First-principles data

- SrZn<sub>2</sub>SnGe (strontium zinc tin germanide) (I4mm): DFT (r2SCAN) mean Bader charge on strontium atoms 1.40 e, mean Bader charge on zinc atoms 0.03 e, mean Bader charge on tin atoms -0.64 e, mean Bader charge on germanium atoms -0.83 e